First-principles data

optB88-vdW run on Mo [Fm-3m] finished: density of states within about 0.2 eV of the Fermi energy = 1.275 states/eV per atom, average band velocity magnitude at E_F = 5.599 10⁵ m/s